DFT results

Compound, Space group, Case, Functional, Result
LiGe2Te3, Pnma, -, r²SCAN+rVV10, density 5.52 g/cm³; energy above competing phases 45 meV/atom; cohesive energy 3.16 eV/atom; states at Fermi level 0.20 per eV per atom
Cu8Hg3WSi4Te8Se8, "C2, monoclinic", -, r²SCAN+rVV10, density 6.45 g/cm³; energy above competing phases 148 meV/atom; cohesive energy 3.39 eV/atom; states at Fermi level 0.10 per eV per atom
HeNi48N16, P312, no spin, r2SCAN meta-GGA, density 8.10 g/cm³; cohesive energy 4.53 eV/atom; states at Fermi level 0.524 per eV per atom
HoCoGa3Ge, I4mm, -, r²SCAN+rVV10, density 8.32 g/cm³; energy above competing phases 14 meV/atom; states at Fermi level 0.24 per eV per atom
melilite-type K2CoV2O7, -, -, r²SCAN+U, density 2.92 g/cm³; energy above competing phases -29 meV/atom
KCoN, "P2_1/c, monoclinic", -, r2SCAN meta-GGA, density 3.36 g/cm³; cohesive energy 3.51 eV/atom
LaNbO3(TeO3), "P-1, triclinic", -, r2SCAN meta-GGA, density 5.78 g/cm³; energy above competing phases -12 meV/atom; cohesive energy 5.95 eV/atom
NaBa3SbO6, R-3c, -, r²SCAN+rVV10, density 6.02 g/cm³; energy above competing phases -105 meV/atom; cohesive energy 5.11 eV/atom